When F bound to the N vacancy in TiTaN2 (titanium tantalum nitride) [I4_1/amd] is calculated with RPBE on rescaled r2SCAN geometries (remark: not checked against measurements; the real crystal is probably full of vacancies, unlike this ideal one), the log10 of the vacancies per host atom needed to trap half of the F (100 °C) is -50.7, the log10 of the vacancies per host atom needed to trap half of the F (400 °C) is -28.2 and the log10 of the vacancies per host atom needed to trap half of the F (800 °C) is -17.8.

We ran r2SCAN meta-GGA on F bound to the Ta vacancy in tantalum diboride [P6/mmm] (remark: not checked against measurements; the real crystal is probably full of vacancies, unlike this ideal one) and found that its log10 of the vacancies per host atom needed to trap half of the F (100 °C) is -49.5, its log10 of the vacancies per host atom needed to trap half of the F (400 °C) is -27.8 and its log10 of the vacancies per host atom needed to trap half of the F (800 °C) is -17.8.

We ran RPBE on rescaled r2SCAN geometries on F trapped at a vacancy of N in V2N [P-31m] (the lowest of the inequivalent N sites) (remark: not checked against measurements) and found that its log10 of the vacancies per host atom needed to trap half of the F (100 °C) is -16.0, its log10 of the vacancies per host atom needed to trap half of the F (400 °C) is -9.2 and its log10 of the vacancies per host atom needed to trap half of the F (800 °C) is -6.0.

We ran RPBE on rescaled r2SCAN geometries on F bound to the Ru vacancy in Ru-Ti compound RuTi [Pm-3m] (remark: not checked against measurements) and found that its log10 of the vacancies per host atom needed to trap half of the F (100 °C) is -45.4, its log10 of the vacancies per host atom needed to trap half of the F (400 °C) is -25.3 and its log10 of the vacancies per host atom needed to trap half of the F (800 °C) is -15.9.

We ran RPBE on rescaled r2SCAN geometries on F bound to the Nb vacancy in niobium(IV) carbide [Fm-3m] (remark: not checked against measurements) and found that its log10 of the vacancies per host atom needed to trap half of the F (100 °C) is -48.7, its log10 of the vacancies per host atom needed to trap half of the F (400 °C) is -27.2 and its log10 of the vacancies per host atom needed to trap half of the F (800 °C) is -17.2.

We ran RPBE on rescaled r2SCAN geometries on F bound to the C vacancy in zirconium monocarbide [Fm-3m] (remark: not checked against measurements) and found that its log10 of the vacancies per host atom needed to trap half of the F (100 °C) is -50.4, its log10 of the vacancies per host atom needed to trap half of the F (400 °C) is -27.5 and its log10 of the vacancies per host atom needed to trap half of the F (800 °C) is -16.9.